{"compound": "monoclinic ZrO2", "space_group": "P21/c", "system": "S on O's site, on the O site with 3 Zr neighbours at a mean 2.09 Å, net spin 0 μB at charge +2 and 1 μB at charge +1", "method": "HSE06 hybrid DFT", "remark": "it has rearranged away from the named sites; one charge is never the lowest (negative U); the host also self-traps holes; such energies were too low in their lab check", "vertical emission energy for radiative hole capture at charge state +1 [eV]": 0.33, "E_abs for hole photoemission to the valence band from q = +2 (vertical) [eV]": 4.74}
{"compound": "gaseous Ni(EtCp)H", "system": "name: (ethylcyclopentadienyl)hydridonickel", "method": "ωB97M-V//ωB97X-D3(BJ)", "remark": "spin-contaminated", "proportion of C 2p character in the vertically ionised molecular orbital [%]": 70, "proportion of Ni 3d character in the vertically ionised molecular orbital [%]": 12, "proportion of H 1s character in the vertically ionised molecular orbital [%]": 8, "proportion of Ni 4s character in the vertically ionised molecular orbital [%]": 8, "√⟨r²⟩ of the orbital emptied upon vertical ionization [Å]": 2.0}